Computed values

crystal & symmetry & case & experiment & functional & remark & result \\
\hline
hexagonal AlAuLa & P-6m2 & - & - & optB88-vdW & without LO-TO splitting & highest Γ-point phonon frequency 259 cm^-1 \\
hexagonal Al$_6$CuIr & P-6m2 & - & - & LAK & - & N(E) within ~0.2 eV of E$_F$ 0.300 states/eV per atom \\
Sc4Ir2Zn & R-3m & - & - & HSE06 & doubtful: it includes the strain energy of another functional's geometry & E$_{form}$ -0.86 eV atom⁻¹ \\
monoclinic FeY$_2$C$_2$ & C2/m & +3% biaxial strain in the (001) plane, other dimensions held & - & PBEsol+DMFT & - & largest lasting magnetic moment of any d shell in the paramagnetic regime 0.670 Bohr magnetons; instantaneous d-shell moment (maximum over sites) 1.847 Bohr magnetons; quasiparticle mass enhancement 1/Z 1.752 \\
orthorhombic CdNb$_5$ & Cmmm & - & - & PBEsol & - & bulk modulus 167 GPa \\
rhombohedral ZnTe & R3m & - & ZnTe (F-43m): Poisson's ratio 0.3, longitudinal speed of sound 3.8 km/s (298 K); ZnTe (zincblende, F-43m): Debye temperature 223 K (from elastic constants, low-temperature limit) & r2SCAN & - & elastic tensor component C$_{33}$ 99.29 GPa; elastic tensor component C$_{44}$ 20.96 GPa; Poisson's ratio (Hill) 0.284; polycrystalline P-wave velocity 3.844 km s⁻¹; aggregate shear-wave velocity V$_S$ 2.109 km s⁻¹; θ$_D$ from elastic constants 229.0 K \\
orthorhombic Cu$_3$FeSc$_4$ & Pmmm & - & - & MACE-MPA-0 (machine-learned potential) & - & bulk modulus 86 GPa \\
orthorhombic NiZr$_4$ & Fmmm & on the lattice of Nb4Ni & - & LDA & - & N(E) within ~0.2 eV of E$_F$ 1.171 states/eV per atom \\
tetragonal BiScMg & P4/nmm & - & - & vdW-DF2 & - & average volume per atom 27.9 Å³ per atom \\
FeCl2F6 & R-3 & at 1.5 GPa & - & SCAN+rVV10 & - & calculated electronic band gap 0.00 eV \\
tetragonal Cd$_4$Fe$_3$Ru & P4/mmm & - & - & r2SCAN & - & average volume per atom 16.5 Å³ per atom \\
Ir7Ga3 & C2/m & on the lattice of Co7Ga3 & - & r2SCAN & doubtful: a control may not isolate what it is meant to, or may not be quite as described & N(E) within ~0.2 eV of E$_F$ 0.483 states/eV per atom \\
monoclinic NbZr$_2$CrN$_4$ & C2/m & - & - & BLYP & doubtful: it includes the strain energy of another functional's geometry & E$_{form}$ -1.31 eV atom⁻¹ \\
RhPt5Ag4 & P4/mmm & - & - & HSE06 & - & calculated electronic band gap 0.00 eV \\
trigonal TaSnTiTe$_6$ & P3m1 & - & - & r2SCAN & - & N(E) within ~0.2 eV of E$_F$ 0.524 states/eV per atom \\
tetragonal SnFe$_6$Si & P4/mmm & no spin & - & r2SCAN & doubtful: it relaxed to a cell whose proportions differ from the given one's by over 8% & calculated electronic band gap 0.00 eV \\